Computed values

LAK on r2SCAN geometries predicts that an O atom (bonded to 1 In and 2 Ga at 1.79 to 2.09 Å) in amorphous In-Ga oxide (In:Ga = 1:1) (defect-free, quenched sample 7) (remark: such values missed their lab check; a learned potential made the glass) has a quadrupole coupling C_Q of ¹⁷O of 4.41 MHz.

r2SCAN meta-GGA gives an extra Ir atom in amorphous Zr2Al2O7 (charge +3, Fermi level at mid-gap, mean over cells' lowest sites) (remark: not checked against measurements; a learned potential made the glass) a solution energy (against bulk Ir) of 4.16 eV and a solution energy (against a free Ir atom) of -2.94 eV.

ωB97M-V//r2SCAN+rVV10 gives AsH3 adsorbed on a bare Si0.5Ge0.5(100) slab, p(2×2), dimers buckled (coverage 0.82 per nm², intact) (remark: the same calculation in r2SCAN+rVV10 missed its lab check; one random arrangement of the alloy; at best metastable, as a reacted form is lower in r2SCAN+rVV10) an adsorption energy (negative if bound) of -1.01 eV.

r2SCAN meta-GGA gives the point defect Cd_C in Ti3SiC2 (titanium silicon carbide) [P63/mmc] a Bader charge of Cd of -0.65 e, a magnetic moment of Cd of 0 μB, a relaxation volume of 19.0 Å³, a shortest Cd-Ti distance of 2.41 Å and a shortest Cd-C distance of 3.09 Å.